According to transition-state theory on ωB97M-V//r2SCAN+rVV10, the reaction O-V(NEtMe)3* → O-V(NEtMe)(NMeCHMe)* + HNEtMe (hydrogen transfer between ligands; following O-H* + V(NEtMe)4 → O-V(NEtMe)3* + HNEtMe; the grafted V is bonded to one O of the surface) on OH-terminated α-cristobalite SiO2(101), 4.9 single SiOH/nm² (1.63 nm² supercell) (remark: not checked against measurements) has a log10[k(100 °C)/s⁻¹] of -10.0, a log10[k(200 °C)/s⁻¹] of -5.3, a log10[k(300 °C)/s⁻¹] of -2.1 and a log10[k(400 °C)/s⁻¹] of 0.1.
At the rev-vdW-DF2 level, H2O on CH2CHCHCH2/Mo(110) at a precoverage of 1.8 CH2CHCHCH2/nm² (supercell area of 1.12 nm²) (remark: this method missed its lab check on clean surfaces; the layer has a lower arrangement that the search missed) shows an adsorption energy (negative values indicate binding) of -0.60 eV and an E_ads − E_ads(clean surface), positive if weaker of 0.08 eV.
According to HISS, the zinc–vacancy complex (ZnGa–VGa) in ZB gallium arsenide (spin-polarized, total moment 0 μB at charge state -2 and 1 μB at charge state -3) (remark: the same atoms are lower as another defect; the spin is unsure; the pair isn't bound at some charges; this method missed its lab check) has a (3-/2-) triple acceptor level above the valence band of 0.76 eV and a (3-/2-) triple acceptor level below the conduction band of 0.96 eV.
At the r2SCAN+rVV10 + harmonic transition-state theory on rescaled r2SCAN geometries and vibrations level, fluorine hopping between interstitial positions in hafnium (P63/mmc, No. 194) (slowest diffusion direction, almost isotropic) (remark: not checked against measurements) shows a log10 of the diffusion coefficient in m²/s at 100 °C of -27.2, a log10 of the diffusion coefficient in m²/s at 400 °C of -18.0, a log10 of the diffusion coefficient in m²/s at 800 °C of -13.7, an apparent activation energy of the diffusion coefficient at 400 °C of 1.53 eV and a log10 D0 (D0 in m²/s, T = 400 °C) of -6.5.
At the HISS level, a near-interface oxygen interstitial in a-HfO2/ML-WSe2 (z = 6.8 Å into a-HfO2 (z = 0 at interface 2), nearest bonded atoms 3 Hf at q = 0 and 3 Hf at q = -2) (remark: one site in one model; shallow levels aren't counted; its depth differs with its charge) shows a q (stable for all EF in the 1L-WSe2 gap) of -2 e.
According to r2SCAN+rVV10, the band of the antisymmetric C-H stretch of CH3 bonded to N (10 modes per cell) at the reacting site after the step Ti(NMe2)4 → Ti(NMe2)3* + NMe2* on clean Ru(0001) surface (1.0 nm² surface cell) (remark: not checked against measurements; the product may have lower forms) has an infrared band strength per cell for out-of-plane polarisation of 94 km/mol.
According to LAK on r2SCAN geometries, an O atom (bonded to 2 In and 1 Ga; 3.80 Å from the defect) at an O vacancy (charge 0; the missing O was bonded to 2 In and 2 Ga; nearest metals Ga at 1.3 Å, In at 1.9 Å, In at 2.2 Å, Ga at 2.6 Å and Ga at 3.6 Å) in indium gallium oxide (amorphous, 1 In per 1 Ga) (remark: such values missed their lab check; a learned potential made the glass) has a C_Q (e²qQ/h) of ¹⁷O of 3.13 MHz.
At the HSE06 on r2SCAN geometries level, an O atom (bonded to 3 In; to 4 In without the defect; 3.70 Å from the defect) at interstitial H (charge -1; as a hydroxyl; nearest metals In at 2.5 Å, In at 2.6 Å, In at 2.7 Å, In at 2.9 Å and In at 3.0 Å) in In2O3 (amorphous) (remark: such values missed their lab check; a learned potential made the glass; it may ionize in a larger cell; metals trap two of the electrons, and in HSE06 such forms are almost never as stable as charge +1; the sign means little, as η is near 1) shows a C_Q (e²qQ/h) of ¹⁷O of 3.64 MHz.
At the HSE06 on r2SCAN geometries level, a Zn atom (bonded to 5 O; 3.58 Å from the defect) at interstitial H (charge -1; as H on metal; nearest metals Zn at 1.6 Å, Zn at 1.6 Å, Ga at 3.0 Å, Zn at 3.5 Å and Zn at 3.6 Å) in gallium zinc oxide (amorphous, 1 Ga per 2 Zn) (remark: such values missed their lab check; a learned potential made the glass; usually not the lowest form at this charge; includes a lasting rearrangement of the glass) shows a zinc-67 quadrupolar coupling C_Q of -14.6 MHz.
According to LAK on r2SCAN geometries, an In atom (neighbours O at 2.05, 2.07, 2.07 and 2.14 Å; nearest metal Zn at 3.00 Å; 3.61 Å from the defect) at an O vacancy holding one H (charge 0; as H on metal; the missing O was bonded to 1 In and 2 Ga; nearest metals Ga at 1.8 Å, Ga at 2.3 Å, Ga at 3.1 Å, In at 3.4 Å and Ga at 3.5 Å) in a-In–Ga–Zn–O with cation ratio In:Ga:Zn = 1:2:1 (remark: not checked against measurements; a learned potential made the glass; the isotropic part lacks core polarization; this form is never the stable one in HSE06) has a ¹¹⁵In hyperfine tensor average (Axx + Ayy + Azz)/3 of 31.8 MHz, an A_min(¹¹⁵In) (hyperfine principal value of smallest magnitude) of 31.0 MHz, a principal value of A(¹¹⁵In) with the second-largest magnitude of 31.3 MHz and a ¹¹⁵In HFCC (largest-magnitude principal component) of 33.0 MHz.
According to r²SCAN, an O atom (bonded to 2 Ga and 1 Zn; 3.99 Å from the defect) at interstitial H (charge +1; as a hydroxyl; nearest metals Ga at 2.3 Å, Ga at 2.3 Å, Zn at 2.4 Å, Ga at 2.7 Å and Zn at 3.0 Å) in gallium zinc oxide (amorphous, 1 Ga per 1 Zn) (remark: not checked against measurements; a learned potential made the glass; includes a lasting rearrangement of the glass; without the cell's charged background, about 0.2 eV higher per unit of positive charge; with the core hole its sign may differ) has an initial-state O 1s core-level binding energy shift relative to the O average in the defect-free film of 0.26 eV and a change in the atom's initial-state O 1s binding energy on introducing the defect of 0.08 eV.
At the HSE level, the aluminum–aluminum complex (AlZr–AlZr) in monoclinic zirconium dioxide (charge -1, spin 1/2, about C1 symmetry, nucleus: Zr with 7 O at 2.09 to 2.25 Å, 3.42 Å from the atom with the most spin) (remark: this charge is never the stable one; the isotropic part is numerically unsure by about 3 MHz; the isotropic part lacks core polarization) shows an isotropic component of the ⁹¹Zr hyperfine tensor of 2.56 MHz.